First-principles data

Compound; Symmetry; Case; Theory; Remark; Substitution energy [eV]
Ge1 O8 Zr3; Fmm2; H_O (4-fold site), 1 of 16 replaced; HSE; -; 5.60
clinopyroxene NaInGe2O6; -; P_O (2-fold site), 1 of 24 replaced; rMS-RPBEl; doubtful: it includes the strain energy of another functional's geometry; 4.78
As1 Hf2 P1; R-3m; W_Hf, 1 of 32 replaced; MACE-MPA-0 (machine-learned potential); -; 2.75
Ca3 Rh1 Sr1; R-3m; Cd_Ca, 1 of 21 replaced; HSE; -; 0.10
Pt2CuS4; P2/m; Cd substituting for Cu, 1 in 4; r²SCAN; -; 0.08
As1 Sb1 Te3; Pnma; Bi_Te (next to 1 As and 2 Sb), 1 of 24 replaced; r²SCAN+D4; doubtful: it includes the strain energy of another functional's geometry; 0.72
Ca1 Ru1 Zn1; C2/m; Mg_Ca, 1 of 12 replaced; MACE-MPA-0 (machine-learned potential); -; 0.19
Mo1 P3 Ta1 W1; P-6m2; Nb_Ta (site 1 of 2), 1 of 6 replaced; PET-OMat-S (machine-learned potential); -; -0.23
L12 MnNi3; Pm-3m; Pd_Mn, 1 of 8 replaced; PET-OMat-S (machine-learned potential); -; 0.80
Si2 Sn1; P2/m; N_Si (site 2 of 4), 1 of 16 replaced; r²SCAN+D3(BJ)-ATM; -; 0.99
TaCoSi; F-43m; V substituting for Ta, 1 in 8; GGA-PBEsol; -; 0.41
K4 O4 Sn1; P-1; Na_K (site 4 of 4), 1 of 16 replaced; MACE-MPA-0 (machine-learned potential); -; 0.19
Al2 C3 Hf2 Ti3; R-3m; Sc_Ti (3-fold site), 1 of 12 replaced; SG4; doubtful: it includes the strain energy of another functional's geometry; 0.55
Fe1 Si1; Pm-3m; Ge_Si, 1 of 16 replaced; r²SCAN; -; 1.44
Ga2 Se6 Zn3; R3; In_Zn, 1 of 9 replaced; AM05; doubtful: it includes the strain energy of another functional's geometry; 1.37
Hf1 Se8 Ta2 Zr1; Cm; Br_Se (site 6 of 8), 1 of 16 replaced; rVV10; -; -0.40
Ca2 Mo1 N3; P-1; C_N (site 2 of 3), 1 of 18 replaced; GGA-PBEsol; -; 2.41
Nb5 Si3; P63/mcm; Gd_Nb (8-fold site), 1 of 20 replaced; GGA-PBEsol; -; 2.01
Ti6Ga2C; P-62m; Zr substituting for Ti (14-fold site), 1 in 18; GGA-PBEsol; -; 0.55
Br1 Lu1 S1; Pmmn; P_S, 1 of 8 replaced; rVV10; -; 3.29
SrNiAl2; R-3m; Ga substituting for Al, 1 in 16; BEEF-vdW; doubtful: it includes the strain energy of another functional's geometry; -0.13
CdI2-type HfSe2; -; Mo_Hf, 1 of 9 replaced; HSE; doubtful: it includes the strain energy of another functional's geometry; 3.80
orthorhombic inverse perovskite Sr3SiO; -; As_Si, 1 of 8 replaced; r²SCAN+rVV10; doubtful: it includes the strain energy of another functional's geometry; -1.41
ScAgV2O7; C2; Mo substituting for V, 1 in 6; HSE; -; 2.64
rhombohedral Bi2Se3; R-3m; Pt_Bi, 1 of 14 replaced; LDA; doubtful: it includes the strain energy of another functional's geometry; 1.52
B1 Pt2; P63/mmc; Ag_Pt, 1 of 16 replaced; HSE; doubtful: it includes the strain energy of another functional's geometry; 0.70
Ti2InN; R-3m; Sn substituting for In, 1 in 7; mBEEF; doubtful: it includes the strain energy of another functional's geometry; 0.15
Ba1 Ge2 Pd1 Rh1; I-4m2; Au_Pd, 1 of 5 replaced; GGA-PBEsol; -; 0.92
As1 In4 P3; P3m1; Si_As (site 1 of 2), 1 of 6 replaced; r²SCAN+D4; -; 1.79
Al1 B5 N6; C2; Ga_B (site 2 of 3), 1 of 20 replaced; GGA-PBEsol; doubtful: the cell isn't fully relaxed; 2.53
L12 TiIr3; Pm-3m; Cu_Ir, 1 of 24 replaced; MACE-MPA-0 (machine-learned potential); -; 0.81
Co3 V1; Pm-3m; Fe_V, 1 of 8 replaced; GGA-PBEsol; -; 1.48